First-principles data

Q: What does r²SCAN give for Ag2SrO3 (Pmmn)?
A: The bulk modulus is 57 GPa.

Q: What does r²SCAN give for SnOF2 (P21)?
A: The bulk modulus is 86 GPa.

Task: estimate the r2SCAN+rVV10 result for C16H20Cu2MgN2O22 (P-1).
Answer: bulk modulus 27 GPa

Task: estimate the r2SCAN+rVV10 result for Bi2CaSe4 (R-3m).
Answer: bulk modulus 36 GPa

Task: estimate the r²SCAN result for Zr6Ga2B (P-62m).
Answer: bulk modulus 114 GPa

Q: What does r²SCAN give for CuTi2Si2 (C2/m)?
A: The bulk modulus is 158 GPa.

Task: estimate the r2SCAN+U result for Mg2VO3 (P-3m1).
Answer: bulk modulus 172 GPa

Task: estimate the r2SCAN+U result for IrMnSrO6 (P312).
Answer: bulk modulus 108 GPa

Q: What does r2SCAN+rVV10 give for C10H10Br8N2Sn (P-1)?
A: The bulk modulus is 14 GPa.

Task: estimate the r²SCAN result for PtY4S3 (Cmmm).
Answer: bulk modulus 85 GPa

Task: estimate the r²SCAN result for Hf2Ni9Ge (P4/mmm).
Answer: bulk modulus 203 GPa

Q: What does r²SCAN give for PtY4Se3 (I4/mmm)?
A: The bulk modulus is 75 GPa.

Task: estimate the r²SCAN result for Pd2BaO3 (I41/amd).
Answer: bulk modulus 108 GPa

Q: What does r²SCAN give for Ga3Cu4NiCa2 (P-4m2)?
A: The bulk modulus is 84 GPa.

Q: What does r²SCAN give for MnB2H8 (I41/acd)?
A: The bulk modulus is 30 GPa.

Q: What does r²SCAN give for LiNa3P2O7 (C2221)?
A: The bulk modulus is 54 GPa.

Task: estimate the r²SCAN result for Zn5Nb4 (I4/mmm).
Answer: bulk modulus 135 GPa

Q: What does r²SCAN give for V7Pd (I4/mmm)?
A: The bulk modulus is 203 GPa.

Q: What does r²SCAN give for MgCaP (I4/mmm)?
A: The bulk modulus is 60 GPa.

Q: What does r²SCAN give for Ti6Ga2O (Fm-3m)?
A: The bulk modulus is 146 GPa.

Task: estimate the r2SCAN+U result for Fe2BiYO6 (R3).
Answer: bulk modulus 142 GPa

Task: estimate the r2SCAN+rVV10 result for SrSe2F10 (C2/c).
Answer: bulk modulus 32 GPa

Task: estimate the r²SCAN result for Nb4MgO10 (P1).
Answer: bulk modulus 161 GPa

Task: estimate the r²SCAN result for Ga2Y4O (I4/mmm).
Answer: bulk modulus 77 GPa

Task: estimate the r2SCAN+U result for Ba2NiUO6 (Fm-3m).
Answer: bulk modulus 125 GPa

Q: What does r²SCAN give for ScPd7Te2 (I4/mmm)?
A: The bulk modulus is 129 GPa.

Q: What does r2SCAN+rVV10 give for C8H5KO4 (Pca21)?
A: The bulk modulus is 16 GPa.

Q: What does r²SCAN give for Na3BS3 (C2/c)?
A: The bulk modulus is 23 GPa.

Q: What does r²SCAN give for Mo3VTa4 (Pmmm)?
A: The bulk modulus is 212 GPa.

Q: What does r2SCAN+U give for CrV3P6O24 (R3)?
A: The bulk modulus is 63 GPa.

Q: What does r2SCAN+rVV10 give for C3H5KO4 (P21/c)?
A: The bulk modulus is 24 GPa.

Q: What does r2SCAN+U give for Y2NiPtO6 (P21/c)?
A: The bulk modulus is 190 GPa.